Computed values

Within LAK on r2SCAN geometries, an O atom (neighbours In at 2.11 Å (which has 5 O), In at 2.23 Å (6 O), In at 2.25 Å (5 O), In at 2.42 Å (5 O); 2.62 Å from the defect) at an O vacancy (charge 0; the missing O was bonded to 3 In; nearest metals In at 1.8 Å, In at 1.8 Å, In at 3.0 Å, In at 3.2 Å and In at 3.5 Å) in amorphous In-Ga-Zn oxide (In:Ga:Zn = 10:1:1) (remark: such values missed their lab check; a learned potential made the glass) is found to have a NQCC C_Q for ¹⁷O of 3.67 MHz and a η (EFG) of 0.18.
Within r2SCAN, an O atom (neighbours Zn at 1.92 Å (which has 4 O), In at 2.09 Å (4 O), In at 2.45 Å (6 O), In at 2.48 Å (5 O); 2.73 Å from the defect) at an O vacancy (charge +2; the missing O was bonded to 2 In and 1 Zn; nearest metals In at 2.2 Å, Zn at 2.3 Å, In at 2.4 Å, Ga at 3.2 Å and In at 3.5 Å) in a-InGaZnO4 at a low density of 4.75 g/cm³ (remark: such values missed their lab check; a learned potential made the glass; includes a lasting rearrangement of the glass) is found to have a NQCC C_Q for ¹⁷O of 6.25 MHz and a η (EFG) of 0.67.